First-principles data

initially bare TiN(100), with N replaced by 3 Cl at 2.8 per nm², recoil ejection of Ti from the surface, 0 K, 0.71 nm² cell, one trajectory: Ti kicked outward along the normal with 9.7 eV, 1 Ti-N and 4 Ti-Cl bonds to the surface, 0.48 Å below the topmost atom
functional: r2SCAN molecular dynamics
outward normal displacement of Ti at t = 83.67 fs: 3.51 Å
outward normal displacement of Ti at t = 106.13 fs: 4.00 Å
outward normal displacement of Ti at t = 131.39 fs: 4.51 Å
outward normal displacement of Ti at t = 159.46 fs: 5.02 Å